First-principles data

According to Stillinger-Weber (force field), Cd2 Hg1 Se4 Zn1 [Cm] (biaxial ε∥ = -2%, (001) plane) has a cell volume per atom of 25.9 A^3/atom.